{"compound": "SnTbO3Cl", "space_group": "C2/m", "method": "the free ion's multiplets", "μ_eff (free f ion, 300 K) [Bohr magnetons]": 9.7}
{"compound": "GdNiSi3", "space_group": "Cmmm", "method": "the free ion's multiplets", "μ_eff (free f ion, 300 K) [Bohr magnetons]": 7.9}